First-principles data

| formula | system | functional | nearest-neighbour B–O distance, charge state +5 [angstrom] | B off-site displacement, q = +5 [angstrom] | nearest-neighbour B–O distance, charge state 0 [angstrom] | B off-site displacement, q = 0 [angstrom] | nearest-neighbour B–O distance, charge state -1 [angstrom] | B off-site displacement, q = -1 [angstrom] |
|---|---|---|---|---|---|---|---|---|
| monoclinic HfO2 | substitutional boron impurity at the oxygen site, Wyckoff 4e, neighbour shell 3 × Hf + 1 × O, d_avg = 2.19 Å | r2SCAN meta-GGA | 1.45 | 2.24 | 1.48 | 1.17 | 1.57 | 1.15 |